{"formula": "α-cristobalite SiO2(101) with 4.9 NH2 per nm²", "case": "etch step (*O)SiF3 + HF(g) + HF(g) → *OH + HF(g) + SiF4(g) (HF breaking the last Si-O back bond, with a second HF as the proton's relay; once the site has reacted with 2 HF), 1.63 nm² cell", "xc": "transition-state theory on HSE06-D3(BJ)//r2SCAN+rVV10", "remark": "r2SCAN+rVV10 missed its lab check on barriers; a higher saddle may lie on the way; a lower path may exist; a proton is already shared or passed in the adsorbed state; other bonds change too; the surface is metastable, as it has a lower form", "log10 of the rate constant of crossing the barrier in s⁻¹ (from the adsorbed state, 25 °C)": -18.5, "log10 of the rate constant of crossing the barrier in s⁻¹ (from the adsorbed state, 250 °C)": -4.9, "log10 of the rate constant of crossing the barrier in s⁻¹ (from the adsorbed state, 600 °C)": 2.3}